Computed values

Within PBEsol, ruthenium incorporated on the titanium sublattice in monoclinic TiZrSe$_4$ in P2/m, no. 10 (on 1 of 4 sublattice sites) is found to have an electronic DOS in a window of about ±0.4 eV centered on the Fermi energy of 0.395 states/eV per atom, a total spin magnetic moment of the cell of 0.000 μB and a max. atomic spin moment m$_s$ of 0.000 μB.

A neutral Ti vacancy (site 1 of 2) in TiTaC in R3m (24-atom cell) was studied in PBEsol, where its electronic DOS in a window of about ±0.4 eV centered on the Fermi energy equals 0.542 states/eV per atom.

Within r²SCAN, selenium incorporated on the silicon sublattice in 1T-silicon ditelluride in P$\bar{3}$m1, no. 164 (11.1% Se doping) is found to have an electronic DOS in a window of about ±0.4 eV centered on the Fermi energy of 0.367 states/eV per atom.

Within SG4, monoclinic Sn$_4$Pd$_3$ in C2/m, no. 12 is found to have an electronic DOS in a window of about ±0.4 eV centered on the Fermi energy of 0.358 states/eV per atom.

Gallium incorporated on the indium sublattice in cubic InMg$_7$ in Fm$\bar{3}$m, no. 225 (on 1 of 8 sublattice sites) was studied in r2SCAN+SOC (remark: doubtful), where its electronic DOS in a window of about ±0.4 eV centered on the Fermi energy equals 0.374 states/eV per atom.

trigonal V$_3$TiC$_2$P$_2$ in P3m1, no. 156 was studied in BEEF-vdW (remark: doubtful: the average over energy may be far from the value at the Fermi level itself, and can even change the other way), where its electronic DOS in a window of about ±0.4 eV centered on the Fermi energy equals 0.406 states/eV per atom.

Within r²SCAN, a neutral tantalum-on-niobium antisite (next to 4 Mo and 4 Nb) in orthorhombic Mo$_3$Nb$_2$Ta in Pmma, no. 51 (supercell of 24 atoms) is found to have an electronic DOS in a window of about ±0.4 eV centered on the Fermi energy of 0.726 states/eV per atom.

Within r2SCAN+rVV10, ScNiLiAl in Imm2 is found to have an electronic DOS in a window of about ±0.4 eV centered on the Fermi energy of 0.721 states/eV per atom.

orthorhombic Pt$_6$Pd$_2$W in Immm, no. 71 was studied in PBEsol, where its electronic DOS in a window of about ±0.4 eV centered on the Fermi energy equals 0.861 states/eV per atom and its WPt$_8$–WPd$_8$ mixing energy (I4/mmm endmembers as reference) equals -10.83 meV/atom.

Within HSE06, sulfur incorporated on the chlorine sublattice (site 4 of 4) in triclinic W$_2$NCl$_8$ in P$\bar{1}$, no. 2 (on 1 of 24 sublattice sites) (remark: doubtful: the average over energy may be far from the value at the Fermi level itself, and can even change the other way) is found to have an electronic DOS in a window of about ±0.4 eV centered on the Fermi energy of 0.212 states/eV per atom.

Within HSE03, the neutral antimony vacancy in hexagonal Pb$_3$La$_5$Sb in P6$_3$/mcm, no. 193 (supercell of 36 atoms) is found to have an electronic DOS in a window of about ±0.4 eV centered on the Fermi energy of 0.673 states/eV per atom.

A substitutional rhodium dopant in body-centered cubic gold (on 1 of 32 sublattice sites) was studied in PBEsol, where its electronic DOS in a window of about ±0.4 eV centered on the Fermi energy equals 0.359 states/eV per atom.